Calculated properties

[HSE06 + spin-orbit coupling] rhombohedral barium cyanamide, electrons: Seebeck coefficient at 600 K (doping 1e+18 per cm³) = -556 μV/K, Seebeck coefficient at 600 K (doping 1e+19 per cm³) = -359 μV/K, Seebeck coefficient at 600 K (doping 1e+20 per cm³) = -173 μV/K, Seebeck coefficient at 600 K (doping 1e+21 per cm³) = -40 μV/K
[r2SCAN + spin-orbit coupling] ordered AgIn0.5Al0.5O2 (space group P-3m1), holes (remark: The undoped crystal's own electrons and holes change the coefficient by 10 μV/K or more up to 10¹⁸ per cm³ at 900 K, and the second set's often at heavier doping and lower temperature too. Those values hang on the gap, and on giving electrons and holes the same relaxation time. r2SCAN usually makes a gap too narrow. HSE06 gives these bands a gap of 2.03 eV): Seebeck coefficient at 600 K (doping 1e+18 per cm³) = 831 μV/K, Seebeck coefficient at 600 K (doping 1e+19 per cm³) = 633 μV/K, Seebeck coefficient at 600 K (doping 1e+20 per cm³) = 434 μV/K, Seebeck coefficient at 600 K (doping 1e+21 per cm³) = 234 μV/K
[HSE06 + spin-orbit coupling] ordered AgAlSe1.5S0.5 (space group C2), electrons: Seebeck coefficient at 600 K (doping 1e+18 per cm³) = -370 μV/K, Seebeck coefficient at 600 K (doping 1e+19 per cm³) = -184 μV/K, Seebeck coefficient at 600 K (doping 1e+20 per cm³) = -57 μV/K
[HSE06 + spin-orbit coupling] Ba3SrTa2O9 (space group P6_3/mmc), electrons: Seebeck coefficient at 600 K (doping 1e+18 per cm³) = -712 μV/K, Seebeck coefficient at 600 K (doping 1e+19 per cm³) = -515 μV/K, Seebeck coefficient at 600 K (doping 1e+20 per cm³) = -322 μV/K, Seebeck coefficient at 600 K (doping 1e+21 per cm³) = -147 μV/K
[r2SCAN + spin-orbit coupling] Ca3Al2P4 (space group C2/c), electrons: Seebeck coefficient at 600 K (doping 1e+18 per cm³) = -593 μV/K, Seebeck coefficient at 600 K (doping 1e+19 per cm³) = -396 μV/K, Seebeck coefficient at 600 K (doping 1e+20 per cm³) = -214 μV/K, Seebeck coefficient at 600 K (doping 1e+21 per cm³) = -109 μV/K
[HSE06 + spin-orbit coupling] Zn3Se2S (space group Cc), electrons: Seebeck coefficient at 600 K (doping 1e+18 per cm³) = -347 μV/K, Seebeck coefficient at 600 K (doping 1e+19 per cm³) = -164 μV/K, Seebeck coefficient at 600 K (doping 1e+20 per cm³) = -50 μV/K
[HSE06 + spin-orbit coupling] SrZn2As2 (space group P-3m1), electrons: Seebeck coefficient at 600 K (doping 1e+18 per cm³) = -514 μV/K, Seebeck coefficient at 600 K (doping 1e+19 per cm³) = -320 μV/K, Seebeck coefficient at 600 K (doping 1e+20 per cm³) = -160 μV/K, Seebeck coefficient at 600 K (doping 1e+21 per cm³) = -65 μV/K
[r2SCAN + spin-orbit coupling] Mg2GeS4 (space group Pnma), electrons: Seebeck coefficient at 600 K (doping 1e+18 per cm³) = -594 μV/K, Seebeck coefficient at 600 K (doping 1e+19 per cm³) = -397 μV/K, Seebeck coefficient at 600 K (doping 1e+20 per cm³) = -209 μV/K, Seebeck coefficient at 600 K (doping 1e+21 per cm³) = -64 μV/K
[HSE06 + spin-orbit coupling] BaCa2Sb2 (space group P-3m1), holes: Seebeck coefficient at 600 K (doping 1e+18 per cm³) = 617 μV/K, Seebeck coefficient at 600 K (doping 1e+19 per cm³) = 421 μV/K, Seebeck coefficient at 600 K (doping 1e+20 per cm³) = 241 μV/K, Seebeck coefficient at 600 K (doping 1e+21 per cm³) = 119 μV/K
[r2SCAN + spin-orbit coupling] SrMg5Sb4 (space group P-3m1), electrons (remark: The undoped crystal's own electrons and holes change the coefficient by 10 μV/K or more up to 10¹⁹ per cm³ at 900 K, and the second set's often at heavier doping and lower temperature too. Those values hang on the gap, and on giving electrons and holes the same relaxation time. r2SCAN usually makes a gap too narrow. HSE06 gives these bands a gap of 0.71 eV): Seebeck coefficient at 600 K (doping 1e+18 per cm³) = -582 μV/K, Seebeck coefficient at 600 K (doping 1e+19 per cm³) = -391 μV/K, Seebeck coefficient at 600 K (doping 1e+20 per cm³) = -197 μV/K, Seebeck coefficient at 600 K (doping 1e+21 per cm³) = -43 μV/K
[HSE06 + spin-orbit coupling] Sr6Mg7H26 (space group C2/m), electrons: Seebeck coefficient at 600 K (doping 1e+18 per cm³) = -629 μV/K, Seebeck coefficient at 600 K (doping 1e+19 per cm³) = -431 μV/K, Seebeck coefficient at 600 K (doping 1e+20 per cm³) = -234 μV/K, Seebeck coefficient at 600 K (doping 1e+21 per cm³) = -52 μV/K
[r2SCAN + spin-orbit coupling] Mg2PtSi (space group P63/mmc), electrons (remark: The undoped crystal's own electrons and holes change the coefficient by 10 μV/K or more up to 10²¹ per cm³ at 300 K, up to 10²¹ at 600 K and up to 10²¹ at 900 K, and the second set's often at heavier doping and lower temperature too. Those values, of which some even have their sign reversed, hang on the overlap, and on giving electrons and holes the same relaxation time. HSE06 gives these bands no gap): Seebeck coefficient at 600 K (doping 1e+18 per cm³) = 2 μV/K, Seebeck coefficient at 600 K (doping 1e+19 per cm³) = 2 μV/K, Seebeck coefficient at 600 K (doping 1e+20 per cm³) = 2 μV/K, Seebeck coefficient at 600 K (doping 1e+21 per cm³) = 0 μV/K
[r2SCAN + spin-orbit coupling] Y4Al4O11 (space group P1), electrons: Seebeck coefficient at 600 K (doping 1e+18 per cm³) = -696 μV/K, Seebeck coefficient at 600 K (doping 1e+19 per cm³) = -498 μV/K, Seebeck coefficient at 600 K (doping 1e+20 per cm³) = -302 μV/K, Seebeck coefficient at 600 K (doping 1e+21 per cm³) = -123 μV/K
[r2SCAN + spin-orbit coupling] lithium hexafluorophosphate (space group R-3), electrons: Seebeck coefficient at 600 K (doping 1e+18 per cm³) = -550 μV/K, Seebeck coefficient at 600 K (doping 1e+19 per cm³) = -354 μV/K, Seebeck coefficient at 600 K (doping 1e+20 per cm³) = -169 μV/K, Seebeck coefficient at 600 K (doping 1e+21 per cm³) = -48 μV/K
[HSE06 + spin-orbit coupling] wurtzite BAs (space group P63mc), electrons: Seebeck coefficient at 600 K (doping 1e+18 per cm³) = -624 μV/K, Seebeck coefficient at 600 K (doping 1e+19 per cm³) = -427 μV/K, Seebeck coefficient at 600 K (doping 1e+20 per cm³) = -239 μV/K, Seebeck coefficient at 600 K (doping 1e+21 per cm³) = -108 μV/K
[r2SCAN + spin-orbit coupling] Na3MoO3N (space group Pmn2_1), electrons: Seebeck coefficient at 600 K (doping 1e+18 per cm³) = -783 μV/K, Seebeck coefficient at 600 K (doping 1e+19 per cm³) = -585 μV/K, Seebeck coefficient at 600 K (doping 1e+20 per cm³) = -388 μV/K, Seebeck coefficient at 600 K (doping 1e+21 per cm³) = -197 μV/K
[HSE06 + spin-orbit coupling] silver thioarsenate (space group P-43n), holes: Seebeck coefficient at 600 K (doping 1e+18 per cm³) = 729 μV/K, Seebeck coefficient at 600 K (doping 1e+19 per cm³) = 531 μV/K, Seebeck coefficient at 600 K (doping 1e+20 per cm³) = 334 μV/K, Seebeck coefficient at 600 K (doping 1e+21 per cm³) = 145 μV/K
[r2SCAN + spin-orbit coupling] Sr2SiSe2S2 (space group P21/m), electrons: Seebeck coefficient at 600 K (doping 1e+18 per cm³) = -599 μV/K, Seebeck coefficient at 600 K (doping 1e+19 per cm³) = -402 μV/K, Seebeck coefficient at 600 K (doping 1e+20 per cm³) = -212 μV/K, Seebeck coefficient at 600 K (doping 1e+21 per cm³) = -89 μV/K
[r2SCAN + spin-orbit coupling] AgMg2InTe4 (space group I-42m), holes: Seebeck coefficient at 600 K (doping 1e+18 per cm³) = 610 μV/K, Seebeck coefficient at 600 K (doping 1e+19 per cm³) = 412 μV/K, Seebeck coefficient at 600 K (doping 1e+20 per cm³) = 223 μV/K, Seebeck coefficient at 600 K (doping 1e+21 per cm³) = 83 μV/K
[r2SCAN + spin-orbit coupling] Na2Mg(SeO4)2·2H2O (space group P-1), electrons: Seebeck coefficient at 600 K (doping 1e+18 per cm³) = -507 μV/K, Seebeck coefficient at 600 K (doping 1e+19 per cm³) = -311 μV/K, Seebeck coefficient at 600 K (doping 1e+20 per cm³) = -134 μV/K
[r2SCAN + spin-orbit coupling] Mg3Al2N4 (space group C2/c), holes: Seebeck coefficient at 600 K (doping 1e+18 per cm³) = 739 μV/K, Seebeck coefficient at 600 K (doping 1e+19 per cm³) = 541 μV/K, Seebeck coefficient at 600 K (doping 1e+20 per cm³) = 344 μV/K, Seebeck coefficient at 600 K (doping 1e+21 per cm³) = 157 μV/K
[HSE06 + spin-orbit coupling] tin(II) phenylphosphonate (space group Cc), holes (remark: The holes are so heavy that they may hop rather than move in bands, which the calculation assumes): Seebeck coefficient at 600 K (doping 1e+18 per cm³) = 782 μV/K, Seebeck coefficient at 600 K (doping 1e+19 per cm³) = 584 μV/K, Seebeck coefficient at 600 K (doping 1e+20 per cm³) = 386 μV/K, Seebeck coefficient at 600 K (doping 1e+21 per cm³) = 188 μV/K
[HSE06 + spin-orbit coupling] CsLaNb2O7 (space group P4/mmm), holes: Seebeck coefficient at 600 K (doping 1e+18 per cm³) = 764 μV/K, Seebeck coefficient at 600 K (doping 1e+19 per cm³) = 566 μV/K, Seebeck coefficient at 600 K (doping 1e+20 per cm³) = 368 μV/K, Seebeck coefficient at 600 K (doping 1e+21 per cm³) = 179 μV/K
[r2SCAN + spin-orbit coupling] zincblende zinc selenide (space group F-43m), electrons: Seebeck coefficient at 600 K (doping 1e+18 per cm³) = -322 μV/K, Seebeck coefficient at 600 K (doping 1e+19 per cm³) = -145 μV/K, Seebeck coefficient at 600 K (doping 1e+20 per cm³) = -44 μV/K
[HSE] neodymium oxyselenide (space group P-3m1), holes: Seebeck coefficient at 600 K (doping 1e+18 per cm³) = 659 μV/K, Seebeck coefficient at 600 K (doping 1e+19 per cm³) = 461 μV/K, Seebeck coefficient at 600 K (doping 1e+20 per cm³) = 266 μV/K, Seebeck coefficient at 600 K (doping 1e+21 per cm³) = 91 μV/K
[HSE06 + spin-orbit coupling] BaLaAuTe3 (space group Cmcm), electrons: Seebeck coefficient at 600 K (doping 1e+18 per cm³) = -564 μV/K, Seebeck coefficient at 600 K (doping 1e+19 per cm³) = -366 μV/K, Seebeck coefficient at 600 K (doping 1e+20 per cm³) = -178 μV/K, Seebeck coefficient at 600 K (doping 1e+21 per cm³) = -57 μV/K
[HSE06 + spin-orbit coupling] ZrSnF6 (space group P2/c), holes: Seebeck coefficient at 600 K (doping 1e+18 per cm³) = 677 μV/K, Seebeck coefficient at 600 K (doping 1e+19 per cm³) = 479 μV/K, Seebeck coefficient at 600 K (doping 1e+20 per cm³) = 288 μV/K, Seebeck coefficient at 600 K (doping 1e+21 per cm³) = 132 μV/K
[HSE06 + spin-orbit coupling] CsSb2F7 (space group C2/c), electrons: Seebeck coefficient at 600 K (doping 1e+18 per cm³) = -644 μV/K, Seebeck coefficient at 600 K (doping 1e+19 per cm³) = -446 μV/K, Seebeck coefficient at 600 K (doping 1e+20 per cm³) = -250 μV/K, Seebeck coefficient at 600 K (doping 1e+21 per cm³) = -73 μV/K
[HSE] Li3TbBi2 (space group P-3m1), electrons: Seebeck coefficient at 600 K (doping 1e+18 per cm³) = 1 μV/K, Seebeck coefficient at 600 K (doping 1e+19 per cm³) = -34 μV/K, Seebeck coefficient at 600 K (doping 1e+20 per cm³) = -166 μV/K, Seebeck coefficient at 600 K (doping 1e+21 per cm³) = -87 μV/K
[HSE] NaDyS2 (space group R-3m), holes: Seebeck coefficient at 600 K (doping 1e+18 per cm³) = 711 μV/K, Seebeck coefficient at 600 K (doping 1e+19 per cm³) = 513 μV/K, Seebeck coefficient at 600 K (doping 1e+20 per cm³) = 320 μV/K, Seebeck coefficient at 600 K (doping 1e+21 per cm³) = 147 μV/K
[r2SCAN + spin-orbit coupling] uranyl metaborate (space group C2/c), holes (remark: The holes are so heavy that they may hop rather than move in bands, which the calculation assumes): Seebeck coefficient at 600 K (doping 1e+18 per cm³) = 784 μV/K, Seebeck coefficient at 600 K (doping 1e+19 per cm³) = 586 μV/K, Seebeck coefficient at 600 K (doping 1e+20 per cm³) = 388 μV/K, Seebeck coefficient at 600 K (doping 1e+21 per cm³) = 197 μV/K
[HSE06 + spin-orbit coupling] SbAsO4 (space group P21/m), holes: Seebeck coefficient at 600 K (doping 1e+18 per cm³) = 728 μV/K, Seebeck coefficient at 600 K (doping 1e+19 per cm³) = 529 μV/K, Seebeck coefficient at 600 K (doping 1e+20 per cm³) = 333 μV/K, Seebeck coefficient at 600 K (doping 1e+21 per cm³) = 149 μV/K